* AgCrF3 (space group I4/mcm), spin-unpolarized: PBE DOS within ~0.2 eV of EF 1.483 states/eV per atom
* SrNi2As2 (space group I4/mmm): PBE DOS within ~0.2 eV of EF 0.638 states/eV per atom
* InBAs2 (space group R3m): PBE DOS within ~0.2 eV of EF 0.117 states/eV per atom
* In2PBi (space group R3m): PBE DOS within ~0.2 eV of EF 0.154 states/eV per atom, mean carrier speed at the Fermi energy 3.725 10⁵ m/s